tetragonal ordered Ga0.5Al0.5P (#122), C substitutional on P, in the growth that favours it most
functional: r2SCAN with HSE06 band edges
formation energy E_f of the defect with charge 0 for a Fermi level at the top of the valence band: 2.33 eV
formation energy E_f of the defect with charge -1 for a Fermi level at the top of the valence band: 2.41 eV